Calculated properties

Within r²SCAN+rVV10 with HSE06 band edges, Cr3Si (100)/Ca2ZnN2 (001) (remark: this method failed a lab check: a barrier's change between two metals on one substrate) is found to have a φBn of 0.758 eV and a φBp of 0.841 eV.
Within r²SCAN+rVV10, the MoP2 (111)/BaSiO3 (001) interface is found to have a shortest nearest-neighbour distance across the interface of 2.22 Å and an interface dipole barrier of 2.18 eV.
the Ca2Al2O5 (010)/K3AuO (110) heterointerface was studied in r²SCAN+rVV10 with HSE06 band edges, where its Ev(Ca2Al2O5) - Ev(K3AuO) equals -2.05 eV and its Ec(Ca2Al2O5) - Ec(K3AuO) equals 1.83 eV.
Within r²SCAN+rVV10, the Pt (111)/InP (111)B interface (remark: this method failed a lab check: work of separation) is found to have a work of interfacial separation of 2.87 J/m^2.